Simulation summary

At the HSE06 level, a Hf_Zn center in hexagonal ZnS (1 in 18) (remark: doubtful: it includes the strain energy of another functional's geometry) shows a substitution energy E_sub of 1.82 eV.

At the r²SCAN level, an O_N center (next to 2 Hf, 2 Ti and 2 Zr) in TiZr2HfN2 (space group No. 38) (1 in 8) shows a substitution energy E_sub of -1.54 eV.

At the r²SCAN+D3(BJ) level, a Sb_Bi center (site 2 of 3) in Bi2Te (space group No. 164) (1 in 24) shows a substitution energy E_sub of 0.36 eV.

At the PET-OMat-S (machine-learned potential) level, a La_Ca center (site 2 of 3) in Ca5Sr3 (space group No. 65) (1 in 20) shows a substitution energy E_sub of 0.46 eV.

According to r²SCAN, Br substituting for O in magnetite (Fe3O4) (space group Fd-3m) (1 in 16) has a substitution energy E_sub of 3.14 eV.

According to PET-OMat-S (machine-learned potential), Ti substituting for Mn in Cu2Sb-type MnAlGe (space group P4/nmm) (1 in 8) has a substitution energy E_sub of -0.22 eV.

According to GAM, Sn substituting for Se (site 2 of 3) in Cu2CdSiSe4 (space group Pmn21) (1 in 16) (remark: doubtful: it includes the strain energy of another functional's geometry) has a substitution energy E_sub of 2.23 eV.

At the PBEsol level, a Zr_Ta center (8-fold site) in W4NbTa2 (space group No. 8) (1 in 8) shows a substitution energy E_sub of 0.74 eV.

According to PET-MAD-S 1.6 (machine-learned potential), a Si_Sn center in SnIn2Rh2 (space group No. 127) (1 in 6) has a substitution energy E_sub of -0.43 eV.

At the r²SCAN+rVV10 level, Pb substituting for Mg in BaMgCu2 (space group R-3m) (1 in 8) shows a substitution energy E_sub of -0.45 eV.

At the r²SCAN level, an O_F center (next to 2 Co) in AlCoAg2F7 (space group No. 74) (1 in 28) (remark: doubtful: the cell isn't fully relaxed) shows a substitution energy E_sub of 1.98 eV.

At the r²SCAN+rVV10 level, a Bi_Pb center in PbCuYS3 (space group No. 62) (1 in 8) (remark: doubtful: it includes the strain energy of another functional's geometry) shows a substitution energy E_sub of 1.83 eV.